Calculated properties

Compound & Method & Remark & Result \\
\hline
gas-phase insertion reaction of SiH₂ with NbCl₅ giving Nb(SiH₂Cl)Cl₄ & ωB97X-D3(BJ) & - & q_Hirshfeld(Nb) in the product 0.59 e; q_Hirshfeld(Si) in the product 0.19 e \\
gas-phase addition pathway from Nb((CH₃)₃CN)(N(CH₃)₂)3 + SiH₄ to Nb((CH₃)₃CNH)(N(CH₃)₂)3(SiH₃) & ωB97X-D3(BJ) & - & q_Hirshfeld(Nb) in the product 0.72 e \\
gas-phase insertion reaction of SiCl₂ with NbI₅ giving Nb(SiCl₂I)I₄ & ωB97X-D3(BJ) & the bond is only partly broken in the product & q_Hirshfeld(Nb) in the product 0.38 e; q_Hirshfeld(Si) in the product 0.14 e \\